{"formula": "gaseous Ti(NEtMe)", "case": "name: (ethylmethylamido)titanium", "xc": "ωB97M-V without VV10//ωB97X-D3(BJ)", "remark": "a ground state's spin is unsure", "molecular dipole moment [D]": 0.43}
{"formula": "gaseous AlMe2(CH2Ph)", "xc": "PBE0-D3(BJ)", "dipole moment μ [D]": 0.34, "HOMO level [eV]": -6.30, "theoretical energy difference between the LUMO and the HOMO [eV]": 5.60, "E_ZPE [kJ mol⁻¹]": 496.1, "standard molar entropy at 298 K [J/(mol K)]": 455, "strongest infrared absorption peak, harmonic wavenumber [cm-1]": 748}